Computed values

rock-salt indium monoselenide [Fm-3m] | rev-vdW-DF2 | average DOS within approximately ±0.4 eV of the Fermi level 0.445 states/eV per atom
Ca2Pd6Ga [C2/m], point defect Zn_Pd (11-fold site), 1-in-24 replacement | DFT-PBEsol | average DOS within approximately ±0.4 eV of the Fermi level 0.375 states/eV per atom
HfPd5Cu2 [C2/m], neutral Hf vacancy, 32-atom cell | DFT-HSE06 | average DOS within approximately ±0.4 eV of the Fermi level 0.294 states/eV per atom
V2W3N5 [Cm], point defect O_i^×, 30 atoms per supercell | DFT-PBEsol | average DOS within approximately ±0.4 eV of the Fermi level 0.452 states/eV per atom
SrY2S3 [P-3m1] | DFT-r2SCAN | average DOS within approximately ±0.4 eV of the Fermi level 0.304 states/eV per atom
VHf2NbO8 [Cmm2], point defect Va_Hf^× (site 2 of 2), 24 atoms per supercell | DFT-PBEsol | average DOS within approximately ±0.4 eV of the Fermi level 0.002 states/eV per atom | total spin magnetic moment of the cell 0.001 μ_B | max. atomic spin moment ms 0.000 μ_B
HfNb3CN2 [C2], point defect B_C, 1-in-5 replacement | SG4 | average DOS within approximately ±0.4 eV of the Fermi level 0.403 states/eV per atom
NbWMo2Se8 [Cm], neutral Se-on-Mo antisite (site 2 of 2), 24-atom cell | r2SCAN+rVV10 | average DOS within approximately ±0.4 eV of the Fermi level 0.423 states/eV per atom
TaW2MoP4 [P3m1], Bi substituting for W (site 1 of 2), 1 in 8 | DFT-r2SCAN | average DOS within approximately ±0.4 eV of the Fermi level 0.380 states/eV per atom
Mg5Zn [R32], point defect v_Mg^× (next to 10 Mg and 2 Zn), 48 atoms per supercell | OFR2 (remark: doubtful) | average DOS within approximately ±0.4 eV of the Fermi level 0.341 states/eV per atom
TaWCr2 [P4/mmm], Hf substituting for Ta, 25% Hf | DFT-r2SCAN | average DOS within approximately ±0.4 eV of the Fermi level 0.721 states/eV per atom
In5Ga3Te8 [I4/mmm], point defect Ga_Te^× (next to 1 Ga and 5 In), 32 atoms per supercell | DFT-HSE06 | average DOS within approximately ±0.4 eV of the Fermi level 0.327 states/eV per atom
Nb6Mo5Pt [C2/m] | DFT-HSE06 | average DOS within approximately ±0.4 eV of the Fermi level 0.435 states/eV per atom
Ag5Al [Pmmn] | HISS | average DOS within approximately ±0.4 eV of the Fermi level 0.243 states/eV per atom
Ni3GeTe2 [P63/mmc] | r2SCAN+D3(BJ) | average DOS within approximately ±0.4 eV of the Fermi level 0.539 states/eV per atom
MgLa2Ni3Sb4 [P-4m2], neutral Sb interstitial, 30-atom cell | HSE12s | average DOS within approximately ±0.4 eV of the Fermi level 0.317 states/eV per atom
VCrIr6 [P-6m2] | r2SCAN+rVV10 | average DOS within approximately ±0.4 eV of the Fermi level 0.608 states/eV per atom
IrAl3 [P63/mmc], point defect Li_Ir, dopant: Li, 25% | MS-B86bl | average DOS within approximately ±0.4 eV of the Fermi level 0.295 states/eV per atom
TaWSe2Te2 [P3m1], point defect v_Ta^× (next to 6 Se), 36 atoms per supercell | r2SCAN-L (remark: doubtful: the cells may differ in a second way, such as a distortion that only some of them made, so their differences needn't come from the stated change) | average DOS within approximately ±0.4 eV of the Fermi level 0.401 states/eV per atom
ScIr6Si4 [P-6m2], point defect As_Si (6-fold site), 1-in-12 replacement | TM | average DOS within approximately ±0.4 eV of the Fermi level 0.348 states/eV per atom
La2ScRh4P3 [P-4m2], point defect Sb_P (8-fold site), 1-in-12 replacement | DFT-HSE06 | average DOS within approximately ±0.4 eV of the Fermi level 0.386 states/eV per atom
CaCuAs [P-6m2], neutral Ca vacancy, 24-atom cell | r2SCAN+D3(BJ) | average DOS within approximately ±0.4 eV of the Fermi level 0.251 states/eV per atom
VMoPt14 [P4/mmm], point defect Va_Pt^× (site 4 of 5), 32 atoms per supercell | r2SCAN+rVV10 | average DOS within approximately ±0.4 eV of the Fermi level 0.952 states/eV per atom | spin polarization around the Fermi energy 12.23 % | total spin magnetic moment of the cell 1.87 μ_B | max. atomic spin moment ms 1.373 μ_B
TaMoS4 [R3m], point defect Fe_Ta, 1-in-4 replacement | r2SCAN+D3(BJ) | average DOS within approximately ±0.4 eV of the Fermi level 0.166 states/eV per atom
Sr2Mg2GaSn [Pmc21] | DFT (LDA) | average DOS within approximately ±0.4 eV of the Fermi level 0.506 states/eV per atom
Mg7YZn5 [Cm] | r2SCAN-L | average DOS within approximately ±0.4 eV of the Fermi level 0.324 states/eV per atom
Cu2SnTe3 [Cm] | DFT-PBEsol | average DOS within approximately ±0.4 eV of the Fermi level 0.239 states/eV per atom
CoPt3Cu2 [Pmm2] | r2SCAN+rVV10 | average DOS within approximately ±0.4 eV of the Fermi level 0.792 states/eV per atom | spin polarization around the Fermi energy -28.96 % | max. atomic spin moment ms 2.175 μ_B
Ir3Pt [P4/mmm], point defect Pd_Pt, 1-in-8 replacement | BEEF-vdW | average DOS within approximately ±0.4 eV of the Fermi level 1.165 states/eV per atom
Ta4V5WC5 [P3m1], point defect B_C (site 1 of 5), dopant: B, 20% | vdW-DF3-opt2 | average DOS within approximately ±0.4 eV of the Fermi level 0.512 states/eV per atom
Ta2MoZn [P4/mmm], point defect In_Zn, 1-in-8 replacement | DFT-PBEsol | average DOS within approximately ±0.4 eV of the Fermi level 0.483 states/eV per atom
Hf2ZrSe2Te4 [P3m1] | DFT-r2SCAN | average DOS within approximately ±0.4 eV of the Fermi level 0.165 states/eV per atom